Simulation summary

rSCAN predicts that ordered Sn0.1Si0.4Ge0.5 in I-4 (remark: doubtful: it includes the strain energy of another functional's geometry) has an E_form of 0.04 eV per atom.

LDA predicts that ordered In0.2Ga0.8As in R3m (remark: doubtful: it includes the strain energy of another functional's geometry) has an E_form of -0.28 eV per atom.

SevenNet-l3i5 (machine-learned potential) gives Co1 Ge2 Rh1 V2 in Pmn21 (remark: doubtful: it relaxed to a cell whose proportions differ from the given one's by over 8%) an E_form of -0.37 eV per atom.

PET-OMat-S (machine-learned potential) predicts that Cd2 Hg1 S8 Zn5 in Pm has an E_form of -0.67 eV per atom.

GGA-PBE gives Ag2 Au1 C6 N6 Rb3 in P-1 an E_form of -0.10 eV per atom.

GGA-PBEsol gives Ru2GeSi in P21 an E_form of -0.49 eV per atom.

MACE-MPA-0 (machine-learned potential) gives As1 Li2 O12 Sb1 Sr6 in R-3 an E_form of -2.51 eV per atom.

WC predicts that LaY2TaO7 in Cmcm (remark: doubtful: it includes the strain energy of another functional's geometry) has an E_form of -3.49 eV per atom.

r²SCAN+D3(BJ) predicts that InTe in P-6m2 has an E_form of -0.45 eV per atom. As measured, InTe (I4/mcm) has a formation enthalpy of -17.2 kcal/mol (298 K).

PET-OMAD-S+D3(BJ) (machine-learned potential) predicts that a sheet of MoSTe in Cm (1 layer) has an E_form of -0.47 eV per atom.

optB88-vdW predicts that Co1 Ir1 Ni1 Ru1 Si8 in P2/m (remark: doubtful: it includes the strain energy of another functional's geometry) has an E_form of -0.27 eV per atom.

LDA predicts that a two-dimensional (2D) nanosheet of ordered W0.5Mo0.5Se2 in Pmma (thickness 1 layer) (remark: doubtful: it includes the strain energy of another functional's geometry) has an E_form of -0.61 eV per atom.